Compound  Symmetry  Case  Theory  Remark  Result
Ce-substituted ZrO2 (monoclinic, P21/c) with a Ce cation fraction of 6.25%  -  -2% biaxial strain relative to the polar phase's (001) plane, lowest-energy orientation for this phase, one Zr30Ce2O64 SQS cell  r2SCAN+rVV10  -  effective coordination number of cerium 6.6; mean bond distance of Ce to its bonded neighbours 2.232 Å; effective coordination number of zirconium 6.6; mean bond distance of Zr to its bonded neighbours 2.126 Å; effective coordination number of oxygen 3.4; mean bond distance of O to its bonded neighbours 2.130 Å
cubic platinum  Fm-3m  Cu impurity on the (111) surface, substitutional Cu in the topmost Pt layer midway between close-packed steps (type B, triangular microfacet), Cu–Cu spacing 8.3 Å in the step direction, unreconstructed vicinal (332) with 12.8 Å terraces  DFT-PBEsol  converged only to about 0.04 eV  work function minus that of the bare surface -0.10 eV
(110) facet of MgF2  -  reaction Mg* + F* + SiBr4(g) → MgBr* + SiFBr3(g) at a top Mg atom (originally bonded to 5 F), periodic surface cell, 1.58 nm² in area  HSE06-D3(BJ)//r2SCAN+rVV10  not checked against measurements; a state may be metastable  ligand-uptake reaction energy 0.37 eV
gas-phase dissociative ionization e⁻ + Ge(OH)(dmamp) → Ge(OH)⁺ + dmamp + 2 e⁻  -  dmamp: 1-dimethylamino-2-methyl-2-propoxo  PBE0-D3(BJ)//ωB97X-D3(BJ)  not checked against measurements  thermodynamic threshold (T = 0 K) 11.18 eV
bare Mo(110)  -  surface Mo atom (bonded to 10 Mo, and to F of the adsorbate; level with the adsorbate-free surface's top heavy atom; one of 5 alike) beside the adsorbed product of the step WF6 → WF5* + F*, coverage 0.89 per nm²  RPBE ΔSCF on r2SCAN+rVV10 geometries  its lab check passed, but had no case like this; the product may have lower forms  molybdenum 3d5/2 electron binding energy below the Fermi level after calibration against a single experimental peak 227.76 eV; Mo 3d5/2 core-level shift with respect to the substrate line -0.13 eV
m-hafnium dioxide  -  O_i–O_i complex, charge -1, spin 1/2, about C1 symmetry, nucleus: Hf with 8 O at 2.05 to 2.33 Å, 2.16 Å from the atom with the most spin  DFT-HSE06  this charge is never the stable one; the isotropic part lacks core polarization  isotropic hyperfine coupling constant of ¹⁷⁷Hf -20.3 MHz; ¹⁷⁷Hf anisotropic hyperfine parameter b (A∥ = a + 2b) -0.64 MHz
HF adsorbed on bare rutile SnO2(110)  -  coverage 0.78 per nm², reacted: split into F (on Sn) and H (on O), 1 F-H bond opened  HSE06-D3//r2SCAN+rVV10  not checked against measurements; depends on the slab's thickness  reactive adsorption energy from the gas (negative if exothermic) -2.17 eV
CHCOH on the (0001) surface of ruthenium  -  -  r2SCAN+rVV10//rev-vdW-DF2  the same calculation in rev-vdW-DF2 missed its lab check on binding energies  adsorption Gibbs free energy ΔG_ads(T, p) at T = 200 °C and p = 10 Pa, harmonic approximation -2.61 eV; adsorption Gibbs free energy ΔG_ads(T, p) at T = 300 °C and p = 10 Pa, harmonic approximation -2.34 eV; adsorption Gibbs free energy ΔG_ads(T, p) at T = 400 °C and p = 10 Pa, harmonic approximation -2.06 eV
SiI2OC(CH3)(CHC(CH3)(O)) on an IrSi(011) surface with an outermost Si layer (Miller indices for b < a < c)  -  -  r2SCAN+rVV10//rev-vdW-DF2  the same calculation in rev-vdW-DF2 missed its lab check  formation energy w.r.t. CH4(g), H2O(g), SiH4(g), HI(g) and H2(g) 0.20 eV
interstitial H in the Cu(111) subsurface  -  H coverage 9.9 atoms/nm² (5 per cell), most weakly bound atom at its most stable subsurface site within 2.15 Å of the surface, the rest staying adsorbed  rev-vdW-DF2  this method missed its lab check on pure metals  energy with respect to surface-adsorbed H 0.58 eV
dissociation of adsorbed SiHCl into adsorbed SiCl and H on the Si/Ti-terminated Ti5Si3(0001) surface  -  -  harmonic transition-state theory on optB88-vdW//rev-vdW-DF2  the same calculation in rev-vdW-DF2 missed its lab check on barriers; the program warned about an electronic state; the barrier may be too low, as DFT didn't follow the whole path  lg(k_fwd/s⁻¹) at 200 °C 5.0; lg(k_fwd/s⁻¹) at 300 °C 6.4; lg(k_fwd/s⁻¹) at 400 °C 7.3; log10 of the reverse reaction rate per site in s⁻¹ at unit coverages and 300 °C 1.5
interstitial O in amorphous In-Ga oxide (In:Ga = 1:5)  -  at a site where it rests at charge 0 as a peroxide ion, with O bonded to Ga at 1.91 Å, Ga at 2.04 Å, and O bonded to Ga at 2.08 Å, Ga at 2.21 Å  HSE06 (relaxed in HSE06)  a learned potential made the glass; not checked against measurements, and a related check on crystals missed; one site in one model; includes a lasting rearrangement of the glass  (0/−) acceptor level below the conduction band 0.89 eV; (−/2−) double acceptor level below the conduction band 1.59 eV; (0/2−) transition level above the valence band 2.02 eV; (0/−) acceptor level above the valence band 2.37 eV; (−/2−) double acceptor level above the valence band 1.67 eV